[CCSD(T)//ωB97X-D3(BJ)] the gas-phase dissociation SnH3Br → SnH3 + Br (remark: not checked against measurements): bond dissociation energy at 0 K = 3.38 eV
[rev-vdW-DF2//r²SCAN+rVV10] bare tungsten(110), reaction Hf(NMe2)4 → C8H23HfN4* + H* (by C-H scission; Hf(NMe2)4 = tetrakis(dimethylamido)hafnium) at a full inhibitor layer of methoxytrimethylsilane (bound by SiMe3(OMe) → SiC4H11O* + ½ H2; 2.7 per nm²), less one molecule per cell,, 1.48 nm² supercell (remark: not checked against measurements): transition-state energy (relative to the separated reactants) = -0.22 eV, shift of the transition-state energy by the inhibitor (inhibited less uninhibited surface, each at its best site) = 2.82 eV, reaction energy (from the separated reactants to the adsorbed products) = -1.41 eV